DFT results

- PdCoSi (space group F-43m): DFT-r2SCAN volumetric mass density 7.915 g/cm^3, avg. NN distance rNN 2.362 Å, a 5.455 Å, average Co-site bond length (4 nearest neighbors) 2.362 Å
- Al2LiY3 (space group P4/mmm): DFT-r2SCAN volumetric mass density 3.734 g/cm^3, avg. NN distance rNN 3.122 Å, a 3.588 Å, length of lattice vector c 11.31 Å, average Y-site bond length (first coordination sphere) 3.289 Å